DFT results

ZrAuZn2 (space group F-43m), (110) facet, 4.5 Å film by PBEsol => surface formation energy 1.3 J/m^2
Pb3SSeTe (space group P2_1/m), (110) facet, 7.7 Å film by WC (remark: doubtful: it includes the strain energy of another functional's geometry) => surface formation energy 0.3 J/m^2
MnFe2PdNi2 (space group P4mm), (110) surface, 5.5 Å film by HSE06 (remark: doubtful: it includes the strain energy of another functional's geometry) => surface formation energy 1.6 J/m^2
zinc oxide (space group Pbca), (010) facet, 9.6 Å film by PBEsol => surface formation energy 0.8 J/m^2